Within transition-state theory on r2SCAN+rVV10, a single Ge adatom on bare NiSi(010), in the setting Pnma, whose b is the shortest axis (remark: this method missed its lab check on barriers; probably depends on the cell's size; the thin slab distorts; the surface is metastable, as it has a lower form) is found to have a hopping rate per path in the second easiest direction at 25 °C of 1.4e-05 s⁻¹, a hopping rate per path in the second easiest direction at 100 °C of 0.046 s⁻¹, a hopping rate per path in the second easiest direction at 250 °C of 460 s⁻¹ and a hopping rate per path in the second easiest direction at 400 °C of 76000 s⁻¹. a Sb adatom on W(100) was studied in transition-state theory on r2SCAN+rVV10 (remark: this method missed its lab check on barriers; the slab's magnetism may be an artefact), where its hopping rate per path in the second easiest direction at 25 °C equals 6.9e-13 s⁻¹, its hopping rate per path in the second easiest direction at 100 °C equals 6.5e-08 s⁻¹, its hopping rate per path in the second easiest direction at 250 °C equals 0.030 s⁻¹ and its hopping rate per path in the second easiest direction at 400 °C equals 42 s⁻¹. an isolated Sn adatom on Cl-terminated Si(100)-(2×1) (one Cl per dimer atom) was studied in transition-state theory on HSE06//r2SCAN+rVV10 with r2SCAN+rVV10's prefactor (remark: the same calculation in r2SCAN+rVV10 missed its lab check on barriers; the adatom is metastable, as it's lower once it enters or rearranges the surface; may depend on the cell and k-mesh), where its hopping rate per path in the second easiest direction at 25 °C equals 0.31 s⁻¹, its hopping rate per path in the second easiest direction at 100 °C equals 110 s⁻¹, its hopping rate per path in the second easiest direction at 250 °C equals 92000 s⁻¹ and its hopping rate per path in the second easiest direction at 400 °C equals 3.8e+06 s⁻¹. one adsorbed H atom on the bare (110) surface of InP was studied in transition-state theory on r2SCAN+rVV10 (remark: this method missed its lab check on barriers), where its hopping rate per path in the second easiest direction at 25 °C equals 2.4e-10 s⁻¹, its hopping rate per path in the second easiest direction at 100 °C equals 9.6e-06 s⁻¹, its hopping rate per path in the second easiest direction at 250 °C equals 1.8 s⁻¹ and its hopping rate per path in the second easiest direction at 400 °C equals 1600 s⁻¹. Within transition-state theory on RPBE with rev-vdW-DF2's prefactor, a single Bi atom adsorbed on the distorted bare (100) surface of cubic TaN (remark: the same calculation in r2SCAN+rVV10 missed its lab check on barriers; the saddle is unconfirmed; a soft, vacancy-free slab, unlike the real crystal) is found to have a hopping rate per path in the second easiest direction at 25 °C of 56000 s⁻¹, a hopping rate per path in the second easiest direction at 100 °C of 1.6e+06 s⁻¹, a hopping rate per path in the second easiest direction at 250 °C of 7e+07 s⁻¹ and a hopping rate per path in the second easiest direction at 400 °C of 5.7e+08 s⁻¹. a V adatom on Ru(10-10) was studied in transition-state theory on RPBE with PBEsol's prefactor (remark: the same calculation in r2SCAN+rVV10 missed its lab check on barriers; the slab's magnetism may be an artefact), where its hopping rate per path in the second easiest direction at 25 °C equals 0.15 s⁻¹, its hopping rate per path in the second easiest direction at 100 °C equals 63 s⁻¹, its hopping rate per path in the second easiest direction at 250 °C equals 62000 s⁻¹ and its hopping rate per path in the second easiest direction at 400 °C equals 2.9e+06 s⁻¹.